Ti6C3N2 (C2/m) by DFT-PBEsol => calculated energy gap 0.0 eV
V8Cr3W (C2/m) by DFT (r2SCAN) => calculated energy gap 0.0 eV
GaV2N (R-3m) by r2SCAN+D3(BJ)-ATM => calculated energy gap 0.0 eV
SnIn2CaO6 (R3), pressurized to 9 GPa by HLE16 => calculated energy gap 3.1 eV
ScAsO3 (R3m), constrained to the YAsO3 lattice by DFT-PBEsol => calculated energy gap 3.6 eV
MgZn3Se3Te (Pmm2) by TPSS => calculated energy gap 1.4 eV
Hf2CrAuC (P4/mmm), at 4 GPa by hybrid DFT (HSE06) => calculated energy gap 0.0 eV
CuYOS (P4/nmm), pressurized to 5 GPa by Hartree-Fock => calculated energy gap 9.7 eV
Ga4AlP2Bi2Sb (Cm) by DFT-PBEsol => calculated energy gap 0.0 eV
PtSn2HfS8 (C2/m), +3% (100) biaxial strain by hybrid DFT (HSE06) => calculated energy gap 1.5 eV
Ga4BP5 (I-4m2) by DFT-PBEsol => calculated energy gap 0.5 eV
GaTl2AgF6 (P-3m1) by ωB97X => calculated energy gap 9.7 eV